Hg3Sb2 (Pn-3m)
functional: PBE
mean atomic volume: 32 Å³ per atom

TiWO$_{5}$ (I4mm, #107)
functional: PBE
mean atomic volume: 18 Å³ per atom

HfVO4 (P-421m), +1% biaxial strain in the (001) plane
functional: PBEsol
D(E) averaged from about 0.4 eV below to about 0.4 eV above E$_{F}$: 0.363 states/eV per atom
DOS spin polarization near E$_{F}$: 95.69 %
maximum local spin moment: 0.983 μB
energy difference ΔE with respect to the unstrained lattice: 2.515 meV atom⁻¹
half-trace of the in-plane stress tensor (compression negative): 3.774 GPa

akimotoite (magnesium metasilicate), at 2.5 GPa
functional: PBE+D3
CBM effective mass: 0.39 m_e

MgZnSn2O6 (Pm), +1.5% uniaxial strain along [010], other dimensions held
functional: vdW-DF
CBM effective mass: 0.18 m_e

ordered Ga$_{0.5}$Al$_{0.5}$P (Pmc2$_{1}$, #26)
functional: MACE-MPA-0 (machine-learned potential)
formation energy from the elements: -0.5 eV atom⁻¹

AuSi$_{2}$Sb$_{2}$ (C2/c, #15)
functional: PBE
formation energy from the elements: 0.2 eV atom⁻¹

LaGaGe (P-6m2)
functional: PET-OMat-S (machine-learned potential)
mean atomic volume: 24 Å³ per atom

B1 cadmium monosulfide, started as Pmmn
functional: r2SCAN
theoretical energy band gap: 0.6 eV
lab value: CdS (phase not stated): band gap 2.4 eV (bulk macrocrystals)

VPtSe2Te2 (P3m1)
functional: rev-vdW-DF2
net magnetization: 0.2 μB/atom

Ag4Ga4SSe7 (Pm)
functional: rev-vdW-DF2
formation energy from the elements: -0.3 eV atom⁻¹

TaV$_{3}$O$_{8}$ (Cmmm, #65)
functional: PET-OMat-S (machine-learned potential)
remark: without LO-TO splitting
top zone-centre optical mode: 814 cm⁻¹

CuAu-ordered Ga$_{0.5}$Al$_{0.5}$N
functional: PBE
formation energy from the elements: -0.9 eV atom⁻¹

Hf$_{3}$Si$_{3}$N$_{8}$ (Imm2, #44)
functional: PBE
CBM effective mass: 0.47 m_e

VIrO$_{4}$ (I4$_{1}$md, #109)
functional: PBE+U
formation energy from the elements: -1.9 eV atom⁻¹

ordered Ba$_{0.5}$Sr$_{0.5}$ZrO$_{3}$ (Amm2, #38), +3.6% biaxial strain in the (001) plane, other dimensions held
functional: rigid-ion Morse (force field)
remark: doubtful
energy difference ΔE with respect to the unstrained lattice: 44.65 meV atom⁻¹
half-trace of the in-plane stress tensor (compression negative): 12.39 GPa

Al$_{2}$CS (R3m, #160), -1% uniaxial strain along [11-20]
functional: PBE
energy difference ΔE with respect to the unstrained lattice: 0.974 meV atom⁻¹
σ$_{uniaxial}$ (tensile > 0): -1.994 GPa

In$_{4}$PN$_{3}$ (P$\bar{4}$3m, #215)
functional: GFN1-xTB (tight binding)
mean atomic volume: 20 Å³ per atom

TiSiC$_{2}$ (P6$_{3}$mc, #186), +3% biaxial strain in the (0001) plane
functional: mBJ
hole effective mass (harmonic mean over directions): 0.699 m_e

PbCdSe$_{2}$ (R$\bar{3}$m, #166)
functional: LDA
hole effective mass (harmonic mean over directions): 0.444 m_e

TaWMoN$_{3}$ (R3, #146)
functional: r2SCAN
formation energy from the elements: -0.7 eV atom⁻¹

ordered HfGe$_{0.5}$Si$_{0.5}$O$_{4}$ (P3m1, #156)
functional: PBEsol
CBM effective mass: 0.60 m_e

IrCo$_{2}$Ni (P4/mmm, #123), at 8 GPa
functional: WC
net magnetization: 0.9 μB/atom

GdRu$_{2}$Ge$_{2}$ (I4/mmm, #139), +1% biaxial strain in the (001) plane
functional: WC
D(E) averaged from about 0.2 eV below to about 0.2 eV above E$_{F}$: 0.507 states/eV per atom
DOS spin polarization near E$_{F}$: -3.24 %
maximum local spin moment: 7.190 μB